Computed values

Crystal & Symmetry & Case & Method & Remark & Result \\
\hline
Ag6In & C2/m & - & HSE06 & - & density of states N(E) averaged over approximately E$_{F}$ ± 0.2 eV 0.235 states/eV per atom \\
orthorhombic Zn$_{2}$PdLaCa & No. 44 & (100) biaxial strain, ε = -1.2% & HSE06 & - & density of states N(E) averaged over approximately E$_{F}$ ± 0.2 eV 0.618 states/eV per atom; total energy per atom referenced to zero strain 2.160 meV per atom; mean in-plane stress (negative in compression) -1.255 GPa \\
rock salt scandium monosulfide & - & +1.2% [110] uniaxial strain & PBEsol & - & density of states N(E) averaged over approximately E$_{F}$ ± 0.2 eV 0.510 states/eV per atom; average band velocity magnitude at E$_{F}$ 7.446 10⁵ m/s; total energy per atom referenced to zero strain 0.920 meV per atom; stress along the uniaxial loading direction (positive for tension) 1.446 GPa \\
tetragonal SnInCu$_{2}$Pd$_{2}$ & No. 107 & (110) biaxial strain, ε = -0.8% & vdW-DF3-opt2 & - & density of states N(E) averaged over approximately E$_{F}$ ± 0.2 eV 0.416 states/eV per atom \\
trigonal PtSnTiSe$_{6}$ & No. 156 & (0001) biaxial strain, ε = +2.4% & r2SCAN+D3(BJ) & - & density of states N(E) averaged over approximately E$_{F}$ ± 0.2 eV 0.203 states/eV per atom; total energy per atom referenced to zero strain 11.99 meV per atom; mean in-plane stress (negative in compression) 3.340 GPa \\
RuRhPtAl3 & Amm2 & +3% biaxial strain in the (001) plane, other dimensions held & PBEsol & - & density of states N(E) averaged over approximately E$_{F}$ ± 0.2 eV 0.245 states/eV per atom; total energy per atom referenced to zero strain 34.11 meV per atom; mean in-plane stress (negative in compression) 12.53 GPa \\
cubic Ga$_{2}$PtRu & No. 225 & - & HSE06 & - & density of states N(E) averaged over approximately E$_{F}$ ± 0.2 eV 0.264 states/eV per atom \\
trigonal Al$_{2}$Cu$_{3}$Ni & No. 164 & - & HSE06 & - & density of states N(E) averaged over approximately E$_{F}$ ± 0.2 eV 0.369 states/eV per atom \\
rhombohedral Sn$_{2}$AsTe & No. 166 & - & optB86b-vdW & - & density of states N(E) averaged over approximately E$_{F}$ ± 0.2 eV 0.562 states/eV per atom \\
CaLa2Zn & P4/mmm & -0.8% biaxial strain in the (100) plane & r2SCAN & - & density of states N(E) averaged over approximately E$_{F}$ ± 0.2 eV 1.062 states/eV per atom; average band velocity magnitude at E$_{F}$ 2.551 10⁵ m/s; total energy per atom referenced to zero strain 0.466 meV per atom; mean in-plane stress (negative in compression) -0.305 GPa \\
monoclinic MoWSiGe$_{3}$ & No. 8 & - & PBEsol & - & density of states N(E) averaged over approximately E$_{F}$ ± 0.2 eV 0.202 states/eV per atom; Voigt–Reuss–Hill shear modulus 157.8 GPa; Young's modulus (Voigt–Reuss–Hill average) 372.8 GPa; directionally averaged bare plasma frequency 2.651 eV; mean ρ$_{0}$ × λ over crystal directions 38.58 10⁻¹⁶ Ω m²; isotropic Poisson ratio (VRH) 0.181 \\
trigonal Y$_{2}$LaNC$_{2}$ & No. 164 & (0001)-plane biaxial strain: +2%, cell clamped out of plane & r2SCAN-L & - & density of states N(E) averaged over approximately E$_{F}$ ± 0.2 eV 1.058 states/eV per atom; total energy per atom referenced to zero strain 10.93 meV per atom; mean in-plane stress (negative in compression) 5.318 GPa \\
BaRh2Ga3 & P6/mmm & - & MVS & - & density of states N(E) averaged over approximately E$_{F}$ ± 0.2 eV 0.709 states/eV per atom \\
orthorhombic Al$_{5}$Ta & No. 38 & - & HSE03 & - & density of states N(E) averaged over approximately E$_{F}$ ± 0.2 eV 0.336 states/eV per atom \\
tetragonal Ru$_{2}$YSb$_{2}$ & No. 139 & - & MS-PBEl & - & density of states N(E) averaged over approximately E$_{F}$ ± 0.2 eV 0.401 states/eV per atom \\
tetragonal PbCdAs$_{2}$ & No. 115 & cell parameters taken from CdSnAs$_{2}$ & TASK & - & density of states N(E) averaged over approximately E$_{F}$ ± 0.2 eV 0.068 states/eV per atom \\
Zr2NiIn & P4/mmm & - & optB86b-vdW & doubtful & density of states N(E) averaged over approximately E$_{F}$ ± 0.2 eV 1.032 states/eV per atom \\
tetragonal AlCu$_{2}$Ag & No. 139 & - & WC & - & density of states N(E) averaged over approximately E$_{F}$ ± 0.2 eV 0.306 states/eV per atom; average band velocity magnitude at E$_{F}$ 9.977 10⁵ m/s \\
TaNb3Mo4 & Pmmm & +1.6% uniaxial strain along [010] & HISS & - & density of states N(E) averaged over approximately E$_{F}$ ± 0.2 eV 0.558 states/eV per atom; total energy per atom referenced to zero strain 0.992 meV per atom; stress along the uniaxial loading direction (positive for tension) 1.215 GPa \\
Fe7Pt & Im-3m & on the lattice of Fe7Ni & PBEsol & - & density of states N(E) averaged over approximately E$_{F}$ ± 0.2 eV 0.955 states/eV per atom; spin polarisation in the vicinity of the Fermi level 13.07 %; maximum spin magnetic moment on a single atom 2.443 μB \\
cubic NbSi & No. 225 & - & PBEsol & - & density of states N(E) averaged over approximately E$_{F}$ ± 0.2 eV 0.695 states/eV per atom; average band velocity magnitude at E$_{F}$ 5.347 10⁵ m/s; directionally averaged bare plasma frequency 5.817 eV; mean ρ$_{0}$ × λ over crystal directions 8.098 10⁻¹⁶ Ω m²; ΔE (vs. Cmcm phase) 380.0 meV per atom \\
rhombohedral Sc$_{3}$S$_{2}$ & No. 166 & +2.4% [0001] uniaxial strain & LAK & - & density of states N(E) averaged over approximately E$_{F}$ ± 0.2 eV 0.778 states/eV per atom \\
orthorhombic ordered Sn$_{0.25}$Si$_{0.75}$ & No. 51 & - & optB86b-vdW & - & density of states N(E) averaged over approximately E$_{F}$ ± 0.2 eV 0.117 states/eV per atom \\
tetragonal GaAgZr$_{4}$ & No. 97 & - & HISS & - & density of states N(E) averaged over approximately E$_{F}$ ± 0.2 eV 0.710 states/eV per atom \\
TiIr2Ga & I4/mmm & - & r2SCAN & - & density of states N(E) averaged over approximately E$_{F}$ ± 0.2 eV 0.238 states/eV per atom; average band velocity magnitude at E$_{F}$ 7.728 10⁵ m/s \\
tetragonal AuZr$_{4}$Ge & No. 97 & - & r2SCAN & - & density of states N(E) averaged over approximately E$_{F}$ ± 0.2 eV 1.107 states/eV per atom; directionally averaged bare plasma frequency 2.958 eV; Drude ħω_p (ab-plane component) 2.717 eV; c-axis Drude plasma frequency 3.390 eV; mean ρ$_{0}$ × λ over crystal directions 14.16 10⁻¹⁶ Ω m²; ρλ figure of merit for basal-plane transport 15.49 10⁻¹⁶ Ω m² \\
cubic ZnCo & No. 221 & - & LDA & - & density of states N(E) averaged over approximately E$_{F}$ ± 0.2 eV 1.472 states/eV per atom; average band velocity magnitude at E$_{F}$ 2.157 10⁵ m/s; spin polarisation in the vicinity of the Fermi level -69.02 %; Voigt–Reuss–Hill shear modulus 74.72 GPa; Young's modulus (Voigt–Reuss–Hill average) 199.2 GPa; elastic constant C$_{11}$ 231.1 GPa \\
trigonal Pb$_{3}$GeSn$_{2}$ & No. 156 & - & WC & - & density of states N(E) averaged over approximately E$_{F}$ ± 0.2 eV 0.199 states/eV per atom \\
MgLaIrGe2 & I-4m2 & - & PBEsol & - & density of states N(E) averaged over approximately E$_{F}$ ± 0.2 eV 0.471 states/eV per atom; Voigt–Reuss–Hill shear modulus 59.53 GPa; Young's modulus (Voigt–Reuss–Hill average) 151.3 GPa; elastic constant C$_{11}$ 165.6 GPa; elastic constant C$_{12}$ 79.52 GPa; elastic constant C$_{13}$ 78.40 GPa \\
cubic Zr$_{3}$ScO & No. 221 & - & LAK & - & density of states N(E) averaged over approximately E$_{F}$ ± 0.2 eV 0.996 states/eV per atom \\
tetragonal AgAuZr$_{2}$ & No. 99 & - & rSCAN & - & density of states N(E) averaged over approximately E$_{F}$ ± 0.2 eV 0.525 states/eV per atom; average band velocity magnitude at E$_{F}$ 4.931 10⁵ m/s \\
orthorhombic Si$_{3}$C & No. 44 & (001) biaxial strain, ε = -1.5% & HSE06 & - & density of states N(E) averaged over approximately E$_{F}$ ± 0.2 eV 0.067 states/eV per atom; total energy per atom referenced to zero strain 5.775 meV per atom; mean in-plane stress (negative in compression) -4.217 GPa \\